First-principles data

tetragonal AgAl6IrTi (P4mm, no. 99) was studied in HISS, where its computed bandgap energy equals 0.00 eV.